| Compound | Space group | System | Functional | Distance from the Gd atom to its nearest neighbour, P (charge 0) [Å] | Displacement of the Gd atom from the lattice site (charge 0) [Å] |
|---|---|---|---|---|---|
| InAlP2 | P-4m2 | Gd on Al's site | DD-RSH-CAM | 2.71 | 0.02 |